[r²SCAN+rVV10] bare silicon (001) wafer surface, 2×1 reconstructed, reaction SnH4(g) → SnH3* + H* (dissociative adsorption) at the two atoms of one dimer (bare Ge and bare Ge), 2.36 nm² cell (remark: this method missed its lab check on barriers): activation energy from the adsorbed state = 0.15 eV, transition state energy with respect to the isolated reactants = -0.46 eV, activation energy for the back reaction = 1.55 eV
[rev-vdW-DF2//r²SCAN+rVV10] TiO2 (rutile, P4₂/mnm, clean (110) surface), etch step CF3I(g) → CF3 (on 1 O and 1 Ti) + I (on 1 Ti) (CF3I breaking its C-I bond), 1.15 nm² cell (remark: not checked against measurements; sensitive to the slab's thickness): activation energy from the adsorbed state = 1.92 eV, TS energy relative to separated reactants = 1.41 eV, energy barrier for the back reaction = 3.11 eV, max_(i<j) (E_j − E_i) along the reaction path = 1.92 eV
[HSE06-D3(BJ)//r²SCAN+rVV10] α-cristobalite SiO2(101) surface with a single-silanol density of 4.9 nm⁻², reaction O-H* + Cu(dmap)2 → O-Cu(dmap)* + Hdmap (first ligand exchange; dmap = 1-dimethylamino-2-propoxo), 1.63 nm² cell (remark: r2SCAN+rVV10 missed its lab check on barriers): activation energy from the adsorbed state = 0.10 eV, transition state energy with respect to the isolated reactants = -1.87 eV, backward barrier from the adsorbed products = 0.04 eV, overall kinetic barrier for reaction and desorption (largest cumulative climb between any state and a later one) = 1.48 eV
[r²SCAN+rVV10] non-crystalline Si3N4 with 4.3 surface NH2 and 4.3 surface NH per square nanometer, reaction N-H* + Hf(NEtMe)4 → N-Hf(NEtMe)3* + HNEtMe (Hf(NEtMe)4 = tetrakis(ethylmethylamido)hafnium), 2.33 nm² cell (remark: this method missed its lab check on barriers; its edge-sharing tetrahedra may be unusually reactive; one patch of a glass that a learned potential made; the slab has a lower form): activation barrier from the adsorbed state = 0.48 eV, TS energy relative to separated reactants = -0.77 eV
[ωB97M-V//r²SCAN+rVV10] Si(100)-(2×1) passivated with one H per dimer atom (two per dimer), etch step (*Si)2(*SiH)SiCl + HCl(g) → (*Si)(*SiH)SiCl2 + *SiH (HCl breaking the Si-Si back bond), 1.18 nm² cell (remark: r2SCAN+rVV10 missed its lab check on barriers; other bonds change too): activation energy from the adsorbed state = 1.71 eV, TS energy relative to separated reactants = 1.52 eV, energy barrier for the back reaction = 1.73 eV, max_(i<j) (E_j − E_i) along the reaction path = 1.71 eV
[r²SCAN+rVV10] 4H-polytype SiC, (0001) surface with bilayer steps, remaining dangling bonds terminated by H, reaction Cl* + H* → HCl(g) (recombinative desorption) at an atom of a step's edge and the lower terrace's nearest (C-Cl and Si-H), 2.62 nm² cell (remark: this method missed its lab check on barriers): E_a = 2.39 eV, barrier for the back reaction out of an intermediate = 0.27 eV, overall kinetic barrier for reaction and desorption (largest cumulative climb between any state and a later one) = 2.45 eV
[optB88-vdW//r²SCAN+rVV10] bare TiN(100), reaction Mo(C6H6)2 → C12H11Mo* + H* (by C-H scission, on the surface's metal atoms), 1.16 nm² cell (remark: r2SCAN+rVV10 missed its lab check on barriers): activation barrier from the adsorbed state = 1.19 eV
[ωB97M-V//r²SCAN+rVV10] amorphous Si2N2O with 1.7 NH2, 3.4 OH and 3.4 NH per nm², reaction O-H* + SnCl4 → O-SnCl3* + HCl, 1.18 nm² cell (remark: r2SCAN+rVV10 missed its lab check on barriers; its edge-sharing tetrahedra may be unusually reactive; one patch of a glass that a learned potential made; the slab has a lower form): activation barrier from the adsorbed state = 1.05 eV, TS energy relative to separated reactants = -0.27 eV
[rev-vdW-DF2//r²SCAN+rVV10] hydroxylated monoclinic HfO2(-111) with 2.3×10¹⁴ cm⁻² terminal and 2.3×10¹⁴ cm⁻² bridging OH groups, reaction O-H* + HfCp2Cl2 → O-Hf(C5H5)2Cl* + HCl (first ligand exchange), 1.31 nm² cell (remark: r2SCAN+rVV10 missed its lab check on barriers; a higher saddle may lie on the way; a lower path may exist; no saddle was found; the reference surface relaxed to a lower form; the surface rearranged as it relaxed): activation energy from the start of the reaction path = 1.49 eV
[HSE06-D3(BJ)//r²SCAN+rVV10] a-Ta2O5 slab with 4.7 surface OH per nm², reaction O-H* + RuO4 → O-RuO3(OH)*, 1.27 nm² cell (remark: r2SCAN+rVV10 missed its lab check on barriers; a lower path may exist; one patch of a glass that a learned potential made; the slab has a lower form): activation barrier from the adsorbed state = 1.91 eV, TS energy relative to separated reactants = 1.07 eV
[rev-vdW-DF2//r²SCAN+rVV10] Cu2O(100) with 5.6×10¹⁴ cm⁻² bridging OH (copper native oxide model), reaction Ti(NMe2)4 → Ti(NMe2)3* + NMe2* (with further changes of bonds; Ti(NMe2)4 = tetrakis(dimethylamido)titanium), 1.43 nm² cell (remark: r2SCAN+rVV10 missed its lab check on barriers): activation barrier from the adsorbed state = 0.79 eV, TS energy relative to separated reactants = -0.10 eV
[RPBE//r²SCAN+rVV10] tungsten (110) surface with an ordered (2×1) oxygen adlayer in three-fold hollows at half-monolayer coverage, reaction aniline → NHPh* + H* (by N-H scission, on the surface's metal atoms), 1.13 nm² cell (remark: r2SCAN+rVV10 missed its lab check on barriers): activation barrier from the adsorbed state = 1.26 eV, TS energy relative to separated reactants = 1.32 eV
[r²SCAN+rVV10] clean (0001) surface of ruthenium, reaction [C2H2O2]H* + RuO4 → [C2H2O2]ORuO2(OH)* at a full inhibitor layer of acetic acid (bound by AcOH → C2H3O2* + ½ H2; 7.6 per nm²), 1.57 nm² cell (remark: not checked against measurements; from a constrained structure, not a true saddle; the adsorbed precursor is ionized, so this holds only at about one per cell): activation barrier from the adsorbed state = 1.33 eV
[RPBE//r²SCAN+rVV10] wurtzite ZnO(0001) with a bridging hydroxyl coverage of 5.6 OH/nm², reaction O-H* + SnMe(NMe2)3 → O-SnMe(NMe2)2* + HNMe2 (first ligand exchange), 1.08 nm² cell (remark: r2SCAN+rVV10 missed its lab check on barriers; the polar slab has an unscreened field): activation energy from the adsorbed state = 0.42 eV, transition state energy with respect to the isolated reactants = 0.83 eV, backward barrier from the adsorbed products = 0.59 eV, overall kinetic barrier for reaction and desorption (largest cumulative climb between any state and a later one) = 0.83 eV
[r²SCAN+rVV10] otherwise clean GaN(10-10) under −3.0% in-plane strain, reaction CH3* + H* → CH4(g) (recombinative desorption) at two bonded surface atoms (Ga-CH3 and N-H), 1.24 nm² cell (remark: this method missed its lab check on barriers): E_a = 2.47 eV, backward barrier from the adsorbed products = 1.00 eV
[RPBE//r²SCAN+rVV10] Ge(100)(2×1) with two H atoms per dimer (one on each Ge), etch step (*Ge)GeF3 + HF(g) + H2O(g) → *GeH + GeF4(g) + H2O(g) (HF breaking the last Ge-Ge back bond, with H2O as the proton's relay; once the site has reacted with 2 HF), 1.28 nm² cell (remark: r2SCAN+rVV10 missed its lab check on barriers): activation energy from the adsorbed state = 2.56 eV, barrier height relative to the separated reactants = 2.16 eV
[RPBE//r²SCAN+rVV10] clean (110) surface of molybdenum, reaction SiMe2(nBu)(NMe2) → C8H20NSi* + H* (by C-H scission; SiMe2(nBu)(NMe2) = butyl(dimethylamino)dimethylsilane), 1.12 nm² cell (remark: r2SCAN+rVV10 missed its lab check on barriers; crowded by its periodic images): activation barrier from the adsorbed state = 0.61 eV, TS energy relative to separated reactants = 1.34 eV